According to r2SCAN, a Ga atom (bonded to 5 O; to 4 O without the defect; 3.76 Å from the defect) at an O vacancy (charge +2; the missing O was bonded to 1 In and 2 Ga; nearest metals Ga at 2.5 Å, In at 2.7 Å, In at 3.4 Å, Ga at 3.6 Å and Ga at 3.7 Å) in a-InGaO (In:Ga = 1:5) (remark: not checked against measurements; a learned potential made the glass; includes a lasting rearrangement of the glass; without the cell's charged background, about 0.2 eV higher per unit of positive charge; with the core hole its sign may differ) has an initial-state Ga 1s core-level binding energy shift relative to the Ga average in the defect-free film of 0.35 eV and an initial-state Ga 1s core-level binding energy shift relative to the same atom in the defect-free structure of 0.02 eV.
According to r2SCAN, a Ga atom (bonded to 4 O; 3.80 Å from the defect) at an O vacancy (charge +2; the missing O was bonded to 4 In; nearest metals In at 2.0 Å, In at 2.3 Å, In at 2.3 Å, In at 2.4 Å and Ga at 3.8 Å) in amorphous InGaZnO_x (In/Ga/Zn molar ratio 2/3/1) (remark: not checked against measurements; a learned potential made the glass; includes a lasting rearrangement of the glass; without the cell's charged background, about 0.2 eV higher per unit of positive charge; with the core hole its sign may differ) has an initial-state Ga 1s core-level binding energy shift relative to the Ga average in the defect-free film of -0.23 eV and an initial-state Ga 1s core-level binding energy shift relative to the same atom in the defect-free structure of -0.12 eV.